1. CaNi8 (I4/mmm), neutral H interstitial, 27-atom cell: HSE12s cell spin magnetic moment 20.48 Bohr magnetons, largest local spin magnetic moment μ$_{spin}$ 0.988 Bohr magnetons